Simulation summary

O interstitial near the amorphous HfO₂/amorphous Al₂O₃ interface, 0.3 Å into the amorphous Al2O3 from interface 2, bonded to 2 Al + 1 Hf at charge 0, bonded to 2 Al + 1 Hf at charge -2 by TASK (remark: one site in one model; includes a wider rearrangement of the stack; the defect moves or rebonds away from this site; not converged with the cell's size; the same calculation in HSE06 missed its lab check) -> Fermi level above the amorphous HfO₂ VBM at which charge states 0 and -2 have equal formation energy 1.19 eV
Ge on Hf's site near the interface of amorphous HfO2 on amorphous SiO2, 0.1 Å into the amorphous HfO2 from interface 2, at a site bonded to 7 O by hybrid DFT (HSE06) (remark: one site in one model; a metastable level; includes a wider rearrangement of the stack; not converged with the cell's size; this method missed its lab check) -> Fermi level above the amorphous HfO₂ VBM at which charge states -1 and -2 have equal formation energy 2.59 eV, conduction band minimum of amorphous HfO₂ minus the (-1/-2) charge transition level 2.97 eV, Fermi level above the amorphous SiO₂ VBM at which charge states -1 and -2 have equal formation energy 3.05 eV, conduction band minimum of amorphous SiO₂ minus the (-1/-2) charge transition level 4.42 eV
N on O's site near the interface of amorphous HfO2 on amorphous InGaZn4O7, 0.2 Å into the amorphous InGaZn4O7 from interface 2, at a site bonded to 2 Hf + 1 Zn by hybrid DFT (HSE06) (remark: one site in one model; the glass itself may hold the carrier; includes a wider rearrangement of the stack; not converged with the cell's size; this method missed its lab check) -> Fermi level above the amorphous HfO₂ VBM at which charge states +3 and +1 have equal formation energy 2.47 eV, conduction band minimum of amorphous HfO₂ minus the (+3/+1) charge transition level 3.09 eV